{"formula": "MgLa2Pt2Al3", "sg": "Cm", "case": "(010) surface, 8.7 Å film", "xc": "DFT (PBEsol)", "work function Φ [eV]": 3.72}
{"formula": "Ba8S7O", "sg": "P-3m1", "xc": "HSE06 hybrid DFT", "E_form [eV atom⁻¹]": -2.22}
{"formula": "Y2TaNb3Ge4", "sg": "C222", "xc": "r2SCAN meta-GGA", "mean atomic volume [Å³ per atom]": 19.5}
{"formula": "rhombohedral InAl4N2P3", "sg": "R3m", "case": "(11-20) surface plane, 5.5 Å slab", "xc": "r2SCAN meta-GGA", "E_surf [J/m2]": 0.93}
{"formula": "triclinic MnSb2S4", "sg": "P-1", "case": "N atom occupying a S lattice site (site 2 of 4), 1 in every 16 substituted", "xc": "DFT-LDA", "remark": "not the ground state; doubtful: it includes the strain energy of another functional's geometry", "substitution energy [eV]": 1.16}
{"formula": "tetragonal MgMnP", "sg": "P4/nmm", "case": "Ag atom occupying a Mg lattice site, 1 in every 8 substituted", "xc": "PBEsol+DMFT", "maximum long-time d-shell magnetic moment in the paramagnetic phase [μB]": 2.414, "maximum instantaneous local moment of a d shell [μB]": 2.869}
{"formula": "orthorhombic SeO2", "sg": "Pmc21", "case": "P atom occupying a Se lattice site (site 2 of 2), 1 in every 8 substituted", "xc": "r2SCAN+rVV10", "remark": "doubtful: the cell isn't fully relaxed", "substitution energy [eV]": -2.14}
{"formula": "Ti2WCu4Al", "sg": "P21/m", "case": "(010) surface, 8.4 Å film", "xc": "HISS", "work function Φ [eV]": 3.73}